- the aqueous cleavage of the Si-N bond of SiF3-N(CH3)SiH3 (a cluster model of SiCN) by OH⁻, 3 further explicit waters, etchant at 1 mol/L, associative path: r2SCAN-D4/SMD//B3LYP-D4 (remark: this method missed its lab check; the change with temperature is unreliable; ωB97M-V's Si-N barriers are far below those from measured etch rates) log10 of the Eyring rate per bond in s⁻¹ (80 °C, 1 mol/L of etchant) 6.1
- amorphous In-Zn oxide (In:Zn = 1:5), O atom (bonded to 1 In and 3 Zn at 1.93 to 2.32 Å), defect-free, quenched sample 6: r2SCAN with semicore states (remark: such values missed their lab check; a learned potential made the glass) quadrupole coupling C_Q of ¹⁷O 1.99 MHz
- bare AlAs(110), reaction Te (adatom) + As (top layer) → Te (top layer) + As (adatom) (incorporation of an adatom), computational cell spanning 1.36 nm^2: r2SCAN+rVV10 (remark: its k-points omit Γ, so the gap may be too wide) highest occupied level of the slab (with Te as an adatom, relative to vacuum) -5.63 eV, lowest unoccupied level of the slab (with Te as an adatom, relative to vacuum) -3.97 eV, highest occupied level of the slab (with Te in the top layer, and the As atom that it displaced as an adatom nearby, relative to vacuum) -5.45 eV, lowest unoccupied level of the slab (with Te in the top layer, and the As atom that it displaced as an adatom nearby, relative to vacuum) -3.98 eV
- baddeleyite (zirconia), Cd replacing Zr (Cd(Zr)), net magnetization 1 μB (q = -1), 0 μB (q = -2): DD-r2SCAN (remark: one charge is never the lowest (negative U); such values missed their lab check) vertical emission energy if radiative (electron capture at charge -1) 3.20 eV, vertical photoionization energy (electron release from charge -2) 5.60 eV
- a bilayer of GaSe-type GaInS2 (S-Ga-In-S from the bottom) on GaSe-type GaInS2 (S-In-Ga-S from the bottom) with its upper layer shifted 5/12 of the cell's long diagonal from AbbA AbbA stacking, sites lettered from the bottom, anions in capitals, AbbA BccB is at 1/3: r2SCAN+rVV10 (remark: not checked against measurements) energy relative to AbbA BccB stacking 9.65 meV per unit cell, interlayer spacing between the facing atomic planes 3.196 Å, electrostatic potential step (vacuum above minus below) -0.2 mV
- pristine Cu(111), C atom (bonded to 4 C; one of 2 alike) of intact adsorbed 2,2,6,6-tetramethyl-3,5-heptanedione (enol), coverage = 0.67/nm2: r2SCAN ΔSCF on r2SCAN+rVV10 geometries (remark: its lab check passed, but had no case like this) core-level C 1s binding energy (from the Fermi level, calibrated to one measured line) 285.49 eV
- the gas-phase addition MoO2Cl2 + H2S → MoO(OH)(SH)Cl2: ωB97M-V//ωB97X-D3(BJ) (remark: not checked against measurements) activation enthalpy at 298 K (from separated reactants, singlet path) 92.5 kJ/mol
- the reaction Ti(N(CH3)2)2Cl2* → Ti(N(CH3)2)2Cl* + Cl* on Al-terminated γ-TiAl(110) precovered with 7.3 Cl per nm², 1.37 nm² cell: harmonic transition-state theory on optB88-vdW//rev-vdW-DF2 (remark: the same calculation in rev-vdW-DF2 missed its lab check on clean surfaces' barriers; the layer has a lower arrangement that the search missed; the saddle has no imaginary mode on a rigid slab; the surface itself rearranges; counts from the reactant's rearranged layer; the top may be too high, as its layer is in a higher form than the reactant's; the search may have missed a lower arrangement of the layer; may include a further rebuilding of the surface; the layer is metastable; any barrier to entering the layer is left out; may be too fast, as any rise to the separated fragments isn't counted) log10 of the reaction probability per collision from the gas (300 °C, if the layer doesn't block it) -7.2